Calculations on the gas-phase silylation reaction YCl$_{3}$ + SiHCl$_{3}$ → Y(SiCl$_{3}$)Cl$_{2}$ + HCl with ωB97X-D3(BJ) (remark: a species has a lower isomer; an atom bridges the metal and another atom in the product) yield a r(Y–Si) for the bond formed in the first product of 2.80 Å, a Mayer's bond order for the new yttrium-silicon bond in the first-listed product of 0.58 and a Hirshfeld charge of Y in the first product of 0.68 e.